GaNiIr2 (Fm-3m), ruthenium on the iridium site, 1 out of 16 | r2SCAN meta-GGA | density of states within about 0.4 eV of the Fermi level: 0.611 states/eV per atom | spin polarisation near the Fermi level: -48.77 % | net spin moment of the cell: 15.98 μB | largest spin moment on one atom: 1.109 μB